DFT results

## amorphous InGaZnO₄ with 6.9 × 10¹⁴ OH groups/cm², reaction O-InMe(dmp)* + H2O → O-In(OH)(dmp)* + CH4 (co-reactant's ligand exchange; following O-H* + InMe2(dmp) → O-InMe(dmp)* + CH4; the grafted In is bonded to two O of the surface; dmp = 3-dimethylaminopropyl), slab area 1.16 nm² per cell
r2SCAN+rVV10 results
remark: one patch of a glass that a learned potential made
length of the newly formed In–O bond in the product: 2.01 angstrom